First-principles data

We ran GGA-PBE on tetragonal ClCu [I41/amd] (+0.8% uniaxial strain along [100]) and found that its E_strain is 0.066 meV per atom and its axial stress under uniaxial loading (tensile positive) is 0.114 GPa.

When orthorhombic Li2O3Si [Cmc21] (-1.6% biaxial strain in the (100) plane) is calculated with rigid-ion Morse (force field), the E_strain is 2.393 meV per atom and the average of the two in-plane principal stresses (tension taken as positive) is -2.399 GPa.

We ran MACE-MPA-0 (machine-learned potential) on VGe3 [Pm-3n] (+1.6% uniaxial strain along [111]) and found that its E_strain is 1.103 meV per atom and its axial stress under uniaxial loading (tensile positive) is 1.510 GPa.

When trigonal Ge6Si5Sn [P3m1] (+3% biaxial strain in the (0001) plane) is calculated with SevenNet-l3i5 (machine-learned potential), the E_strain is 16.42 meV per atom and the average of the two in-plane principal stresses (tension taken as positive) is 3.591 GPa.

When monoclinic C3HfN3Ti5 [Pm] (+1.5% shear strain between [001] and [010]) is calculated with PET-OMat-S (machine-learned potential), the E_strain is 1.268 meV per atom and the shear stress is 2.655 GPa.

We ran GGA-PBEsol on half-Heusler ScAuSn [F-43m] (+3% uniaxial strain along [001], other dimensions held) and found that its E_strain is 8.746 meV per atom and its axial stress under uniaxial loading (tensile positive) is 4.095 GPa.

When a sheet of Mo2SeS3 (+2.4% uniaxial strain along a shortest lattice vector, other dimensions held) is calculated with GGA-PBEsol, the E_strain is 6.327 meV per atom and the uniaxial stress (tension positive) is 2.962 N/m.

When orthorhombic MoW [Ama2] (-1.2% uniaxial strain along [010]) is calculated with EAM (force field), the E_strain is 2.262 meV per atom and the axial stress under uniaxial loading (tensile positive) is -3.626 GPa.